Simulation summary

crystal	system	functional	remark	result
gas-phase reaction Co(nacnac)3 → Co(nacnac)2 + nacnac	nacnac: N,N'-dimethyl-2,4-pentanediiminato	a collision-limit estimate on r2SCAN-D4//PBE0-D3(BJ)	not checked against measurements; the functionals disagree widely; at the collision or kT/h limit	upper bound on log10(k∞/s⁻¹) at 400 °C 13.1
the gas-phase reaction SnF4(AsH3) → SnF4 + AsH3	-	a collision-limit estimate on CCSD(T)//PBE0-D3(BJ)	not checked against measurements; at the collision or kT/h limit	upper bound on log10(k∞/s⁻¹) at 300 °C 13.1; upper bound on log10(k∞/s⁻¹) at 400 °C 13.1
gas-phase reaction LiF → Li + F	-	a collision-limit estimate on CCSD(T)//PBE0-D3(BJ)	not checked against measurements	upper bound on log10(k∞/s⁻¹) at 200 °C -47.4; upper bound on log10(k∞/s⁻¹) at 300 °C -36.4; upper bound on log10(k∞/s⁻¹) at 400 °C -28.7
gas-phase reaction BCl2(hmds) → BCl2 + hmds	hmds: bis(trimethylsilyl)amido	a collision-limit estimate on r2SCAN-D4//PBE0-D3(BJ)	not checked against measurements	upper bound on log10(k∞/s⁻¹) at 200 °C -34.8; upper bound on log10(k∞/s⁻¹) at 300 °C -25.1; upper bound on log10(k∞/s⁻¹) at 400 °C -18.2